Q: What does r2SCAN give for MoBe₄C₃ (space group No. 194)?
A: The heat of formation is -0.26 eV/atom.

In experiments on AlPO4 (berlinite, P3121), the formation enthalpy is -2.9951 eV/atom (single crystal, 298 K).
Q: What does r2SCAN give for aluminum phosphate (AlPO₄) (space group No. 152)?
A: The heat of formation is -2.85 eV/atom.

Task: estimate the r2SCAN+rVV10 result for La₈I₇ (space group No. 187).
Answer: heat of formation -1.12 eV/atom

Q: What does r2SCAN give for MgMn₃Sn₂ (space group No. 99)?
A: The heat of formation is -0.08 eV/atom.

Task: estimate the r2SCAN+U result for CoFe₂F₆ (space group No. 12).
Answer: heat of formation -2.43 eV/atom

Task: estimate the PBE result for Ta2VRu3 (space group Cmmm).
Answer: heat of formation -0.27 eV/atom

Q: What does r2SCAN give for LiCaFeF₆ (space group No. 102)?
A: The heat of formation is -3.25 eV/atom.

Q: What does r2SCAN give for MnFeB (space group No. 127) (no spin)?
A: The heat of formation is 0.01 eV/atom.

Q: What does r2SCAN give for HgNiF6 (space group R-3m)?
A: The heat of formation is -1.65 eV/atom.

Q: What does r2SCANh give for LiCuBeS₂ (space group No. 12)?
A: The heat of formation is -0.90 eV/atom.

Q: What does r2SCAN give for Cs₂LuInCl₆ (space group No. 225)?
A: The heat of formation is -2.18 eV/atom.

Task: estimate the HSEsol result for MgZnTe₂ (space group No. 115).
Answer: heat of formation -0.79 eV/atom

Task: estimate the r2SCAN+rVV10 result for B2 TiZn (space group Pm-3m).
Answer: heat of formation -0.23 eV/atom

Q: What does PBE give for Cs2Li2ZrTe4 (space group P42/mcm)?
A: The heat of formation is -1.07 eV/atom.

Task: estimate the r2SCAN+rVV10 result for Cs₂SrCaBi₂ (space group No. 49).
Answer: heat of formation -0.91 eV/atom

Task: estimate the r2SCAN result for lanthanum copper oxytelluride (LaCuOTe) (space group No. 129).
Answer: heat of formation -2.08 eV/atom